First-principles data

Formula & Symmetry & Theory & Result \\
\hline
Mg7In2 & P-31m & DFT (r2SCAN) & calculated density 3.24 g/cm3; energy relative to the most stable decomposition products 51 meV per atom; energy of cohesion 1.91 eV/atom; Fermi-level density of states 0.33 per eV per atom \\
Mn4Pt5 & I4/mmm & DFT (LDA) & calculated density 16.39 g/cm3; Fermi-level density of states 0.49 per eV per atom \\
GdAg8Cd2AuGe4Te8Se8 & C2 & r²SCAN+rVV10 & calculated density 6.23 g/cm3; energy relative to the most stable decomposition products 87 meV per atom; energy of cohesion 3.20 eV/atom \\
Ca7Ta8O27 & R3m & DFT (r2SCAN) & calculated density 6.31 g/cm3; energy relative to the most stable decomposition products 82 meV per atom; energy of cohesion 6.93 eV/atom \\
NdCu3Se2S & Pnma & HSE06+D3 & calculated density 6.84 g/cm3 \\
Ti2IrBe & Fm-3m & DFT (r2SCAN) & calculated density 8.72 g/cm3; energy relative to the most stable decomposition products 177 meV per atom; Fermi-level density of states 0.79 per eV per atom \\
YAg5Te4 & C2/c & r²SCAN+rVV10 & calculated density 7.36 g/cm3; energy relative to the most stable decomposition products 38 meV per atom; energy of cohesion 3.45 eV/atom \\
LiPd2GaSe4 & P4/nmm & DFT (r2SCAN) & calculated density 5.61 g/cm3; energy relative to the most stable decomposition products 101 meV per atom; energy of cohesion 3.46 eV/atom \\
Ag5Ir3Te6 & Cmcm & DFT (r2SCAN) & calculated density 10.03 g/cm3; energy of cohesion 3.51 eV/atom; Fermi-level density of states 0.332 per eV per atom \\
Co2V2O7 & P21/c & DFT (r2SCAN) & calculated density 4.37 g/cm3; energy relative to the most stable decomposition products -8 meV per atom; energy of cohesion 5.60 eV/atom \\
K3WO5 & R-3m & DFT (r2SCAN) & calculated density 3.43 g/cm3; energy of cohesion 4.82 eV/atom \\
Mn4CoGeB2 & I4/mcm & revTPSS & calculated density 7.59 g/cm3; Fermi-level density of states 0.59 per eV per atom \\